Simulation summary

At the DFT (r2SCAN) level, I substituting for S in MgHgS2 [R-3m] (1 in 14) shows a substitution energy E_sub of 1.5 eV.
According to DFT (r2SCAN), P substituting for C in Sr2IrAuC [P4/mmm] (1 in 6) has a substitution energy E_sub of -1.0 eV.
At the hybrid DFT (HSE06) level, a Si_{P} center in monoclinic Ba4Au2AsP [P2/m, No. 10] (1 in 4) (remark: doubtful: it includes the strain energy of another functional's geometry) shows a substitution energy E_sub of 2.8 eV.
According to PET-OMat-S (machine-learned potential), an In_{V} center in tetragonal Ba2VS4 [I4/mmm, No. 139] (1 in 5) has a substitution energy E_sub of 1.5 eV.